At the AFQMC level, AlInBP₃ (space group Cm, no. 8) shows a cohesive energy Ec of 4.138 eV/atom. At the BEEF-vdW level, VZr₂HfN₄ (space group Pmmm, no. 47) (remark: doubtful) shows a cell volume per atom of 11.4 Å³ per atom.